Computed values

In the lab, unstrained SrO (Fm-3m) shows an electron mass of 0.77 m_e (polaron, Hall mobility).
Q: What does PBEsol give for rock-salt SrO in Fm-3m (+3% biaxial strain in the (110) plane)?
A: The electron band mass is 0.52 m_e.

Q: What does r2SCAN+SOC give for Sn2Ge3C in #156?
A: The formation enthalpy is 0.41 eV per atom.

Q: What does r2SCAN give for Cr3Au5 in Cmmm (remark: not the ground state)?
A: The total magnetic moment per atom is 1.60 Bohr magnetons per atom.

Q: What does rigid-ion Morse (force field) give for Sr2Sc2O5 in #123 ([100] axis strained uniaxially by -2%)?
A: The V/N is 14.8 A^3/atom.

Experimentally, unstrained Sr2Ta2O7 (Cmcm) has a band gap of 4.6 eV (powder).
Task: estimate the M06-SX result for Sr2Ta2O7 in #36 (+3% isotropic strain within the (001) plane).
Answer: theoretical minimum direct band gap 4.816 eV

Task: estimate the MACE-MPA-0+D3(BJ) (machine-learned potential) result for C14H12N2S4 in #2 (at p = 4 GPa) (remark: without LO-TO splitting).
Answer: top zone-centre optical mode 3158 cm⁻¹

Task: estimate the PET-OMat-S (machine-learned potential) result for Li3AsSSe3 in #8.
Answer: formation enthalpy -0.75 eV per atom

Task: estimate the PBEsol result for Ba2Mg4PdPt in #6.
Answer: V/N 25.9 A^3/atom